Simulation summary

Task: estimate the HSE06 with spin–orbit coupling result for As2STe2 (P-1, triclinic).
Answer: intrinsic conductivity normalised by the relaxation time τ at 600 K 0.0069 ×10¹⁸ per Ω m s and intrinsic conductivity normalised by the relaxation time τ at 900 K 0.14 ×10¹⁸ per Ω m s